Simulation summary

bare Ru(0001) versus methylated amorphous SiO$_2$ (a model of SiOCH), with 2.8 Si-CH$_3$ and 1.4 OH per nm², initial uptake of bis(ethylcyclopentadienyl)ruthenium after the inhibitor butanal (100 Pa; a layer with a one-molecule gap in each cell wherever it stays), gas-phase precursor at a pressure of 10 Pa
functional: transition-state theory on optB88-vdW//r²SCAN+rVV10 (no better than guessing on published processes)
remark: r2SCAN+rVV10 missed its lab check on sticking probabilities; first steps on ideal surfaces, not a film's selectivity; one patch of a glass that a learned potential made; the limits are for a further step that takes 1 s or no time; the slab may have a lower form; this approach missed its lab check on selectivity; uptake on Ru(0001) may be too high; uptake on SiOCH may be too high
log10 uptake-rate ratio, Ru(0001) over SiOCH, at 150 °C (lower bound): 14.4
upper estimate of log10 of the uptake rate on Ru(0001) relative to SiOCH at 150 °C: 18.1